B2S4Sr (R-3); rSCAN; theoretical Eg (direct) 3.361 eV
monoclinic tungstic oxide (P21/c), +4.5% shear strain between [010] and [001]; evGW@r2SCAN; theoretical band gap Eg 3.03 eV [expt.: WO3 (P21/c): band gap = 2.8 eV (n-type)]
ordered Mg0.8Hg0.2O (I4/m); DFT-HSE06; theoretical Eg (direct) 3.533 eV; median photon energy of the optical transitions 9.202 eV
BiCo2O6 (P-31m); DFT-r2SCAN; volume per atom 10.5 Å³ per atom
CaFe4Ge4La (P4/mmm); DFT-PBEsol; ΔEf -0.43 eV/atom
GaB3N4 (Imm2), at 2 GPa; r2SCAN+D3(BJ); maximum first-shell bond length around boron 1.581 Å; relative volume change -4.944 %
InPd6Y2 (P-3m1); DFT-PBEsol; Voigt–Reuss–Hill shear modulus 21.70 GPa; Hill Young's modulus EH 61.60 GPa; elastic constant C11 196.6 GPa; elastic constant C12 91.21 GPa; elastic constant C13 104.5 GPa; elastic constant C33 152.8 GPa
Cu2La3Sn4 (C2/m); DFT (LDA); near-Fermi-level density of states (DOS, window half-width ≈ 0.2 eV) 0.425 states/eV per atom
Co4Ge5Ta (P4/mmm); DFT-HSE06; volume per atom 13.1 Å³ per atom
CaGeMg (P-62m), +1.6% uniaxial strain along [0001]; SOGGA11; volume per atom 25.1 Å³ per atom
InPd6Te (P4/mmm); DFT-r2SCAN; bulk modulus B0 154 GPa
CGe3Sn8 (P3m1); MACE-MPA-0 (machine-learned potential); ΔEf 0.28 eV/atom